Calculated properties

Formula	System	Method	Remark	Result
O in place of one Al atom 4.9 Å below the Al/Sc-terminated Al3Sc(111) surface	O relaxes off the site	BEEF-vdW on rescaled rev-vdW-DF2 geometries	the same calculation in rev-vdW-DF2 missed its lab check on pure metals	substitution energy of O for Al (O referenced to gas-phase H₂O minus H₂, Al to solid Al) 0.59 eV
rhodium in place of an tantalum atom in amorphous Ta₅₀C₂₅N₂₅	average over sites	r2SCAN meta-GGA	not checked against measurements; a learned potential made the glass	substitutional energy with respect to bulk rhodium and bulk tantalum 1.06 eV
substitutional Mo at a site 3.9 Å below the Pd(100) surface	-	BEEF-vdW on rescaled rev-vdW-DF2 geometries	the same calculation in rev-vdW-DF2 missed its lab check on pure metals	E_f(Mo_Pd) with respect to solid Mo and Pd -1.07 eV
Ni substituting for one Si atom at a depth of 3.1 Å in Si-terminated C54 TiSi₂(111)	c > b > a cell setting	RPBE on rescaled rev-vdW-DF2 geometries	the same calculation in rev-vdW-DF2 missed its lab check on pure metals; the clean surface is partly reconstructed; run without spin, though it may be magnetic	E_f(Ni_Si) referenced to solid Si and FM bulk Ni 0.33 eV; energy change on moving the impurity to this site from an equivalent site 4.4 Å below the surface -0.26 eV